Q: What does AM05 give for hexagonal Ta2VFe3 intermetallic in P63/mmc, No. 194?
A: The mean density of states in a window of roughly ±0.4 eV centred on EF is 1.256 states/eV per atom, the spin polarization near EF is -10.31 % and the largest single-site spin moment (m_max) is 1.377 Bohr magnetons.